| Crystal | Space group | Case | Functional | Remark | Calculated band gap [eV] |
|---|---|---|---|---|---|
| SrAsH | R3m | -0.75% biaxial strain in the (0001) plane | r²SCAN-L | - | 0.87 |
| K4NiO4 | C2/m | spins alternating (010) planes | PBEsol | - | 0.00 |
| MoTlOCl4 | C2, monoclinic | +2% uniaxial strain parallel to [001] | r²SCAN50 | - | 4.52 |
| HfZrAg8 | C2/m, monoclinic | +3.6% strain along [100], no Poisson relaxation | HSE06 | - | 0.00 |
| NbMo3Se7Te | P3m1, trigonal | -1% (0001) biaxial strain | HSE06+D3(BJ) | - | 0.00 |
| TiSn2Pt2Se10 | P3m1 | +2.4% uniaxial strain along [1-100] | rev-vdW-DF2 | - | 0.00 |
| CsPbGeO3F | P-6m2, hexagonal | - | evGW0@r²SCAN | - | 4.71 |
| Cd2Zn4STe2Se3 | Cm, monoclinic | - | HSE06 | - | 1.80 |
| SnGeSSe3 | P21/m, monoclinic | - | HSE06+D3 | - | 0.92 |
| Sr4ZnCdSi4O2S12 | P-4 | +3% uniaxial strain along [100], other dimensions held | HSE06 | - | 4.18 |
| In2Te2S3 | C2/m | - | PBEsol+D3 | doubtful: it relaxed to a cell whose proportions differ from the given one's by over 8% | 0.20 |
| C12H16CdN2O8 | C2/m, monoclinic | - | r²SCAN0 | - | 5.88 |